First-principles data

CO2 adsorbed on bare InP(110) (coverage 0.68 per nm², intact) was studied in r²SCAN+rVV10, where its minimum nonbonded O(ads)···In(surf) distance equals 2.96 Å and its largest C-O bond length change, adsorbed minus free molecule equals 0.002 Å.